Compound, Space group, Case, lab value, Theory, Remark, Result
VNaO₂, R3̄m, "+3% biaxial strain in the (001) plane, other dimensions held", -, r²SCAN, not the ground state, magnetization M 0.5 μ_B/atom
B2 cobalt monosilicide, -, -, -, PBE, -, magnetization M 0.3 μ_B/atom
NaAgO, P4/nmm, -, -, PBEsol, without LO-TO splitting, top zone-centre optical mode 377 cm⁻¹
GaSc₃N₄, R3̄m, -, -, CHGNet 0.3.0 (machine-learned potential), -, mean atomic volume 11 Å³/atom
AlGaSb₂, R3m, -, -, HSE06@PBE, -, theoretical direct band gap 0.646 eV
CrWO₆, P4/mmm, -, -, PBEsol, -, mean atomic volume 13 Å³/atom
LaYO3, R-3c, -, -, MS2, -, mean atomic volume 15 Å³/atom
ReW₃S₄Se₄, P3m1, at 4 GPa, -, PBE+D3(BJ), -, cell parameter a 3.162 Å; lattice parameter c 24.05 Å; mass per unit volume 9.427 g cm⁻³; mean nearest-neighbour (NN) spacing 2.444 Å
beta-silicon nitride, -, "-2.25% biaxial strain in the (10-10) plane, other dimensions held", "Si3N4 (amorphous): electron mass = 0.5 m_e (film, approximate value)", WC, doubtful, electron effective mass m* 0.65 m0
Mo₂S₃Se, C2/m, "+1.6% biaxial strain in the (100) plane, other dimensions held", -, GFN1-xTB (tight binding), -, electron effective mass m* 0.93 m0
Ca₂Mg₄AsBi₃, Cm, +2.4% uniaxial strain along [001], -, PBE, -, mean atomic volume 29 Å³/atom
Ag2InGaS4, I-4, -, -, PBE+D3(BJ), -, mean atomic volume 23 Å³/atom
tetragonal PbTiO3, P4mm, "+2.4% biaxial strain in the (001) plane, other dimensions held", "unstrained PbTiO3 (perovskite, P4mm): static permittivity = 200 (approximate value)", PBEsol, -, static dielectric constant 124
FePI, Pmn2₁, -1% uniaxial strain along [010], -, MACE-MPA-0 (machine-learned potential), doubtful: it relaxed to a cell whose proportions differ from the given one's by over 8%, mean atomic volume 19 Å³/atom
Cr₄InAuS₈, F4̄3m, -, -, MACE-MPA-0 (machine-learned potential), -, formation energy from the elements -0.6 eV atom⁻¹
CuSbOSe, R3m, -, -, PBEsol, -, mass per unit volume 6.439 g cm⁻³; mean nearest-neighbour (NN) spacing 2.253 Å; cell parameter a 3.944 Å; lattice parameter c 16.10 Å; mean bond length between the Cu site and its 6 nearest neighbours 2.596 Å